| compound | symmetry | system | method | remark | result |
|---|---|---|---|---|---|
| C9H10N2 | P2_1, #4 | - | HISS | - | electron effective mass 1.21 m_e |
| V5Te4 | I4/m, #87 | at 6 GPa | BEEF-vdW | doubtful: the result may owe much to the strain of another method's geometry | net magnetization 0.1 μB per atom |